Crystal  Symmetry  Method  Enthalpy of formation [eV per atom]
CaLaAgAl  F-43m  r²SCAN  -0.31
Rh4ZnGa3  R-3m  r²SCAN  -0.73
Zr4NiGa  I422  r²SCAN  -0.38
Fr2NiF5  P4/mmm  r2SCAN+U  -2.52
YbCdSn  P-62m  r²SCAN  -0.57
ammonium tin tribromide (NH4SnBr3)  P2_1  r2SCAN+rVV10  -0.67
La3Mg7Cu4  C2/m  r²SCAN  -0.10
NbFe2B4  Immm  r²SCAN  -0.45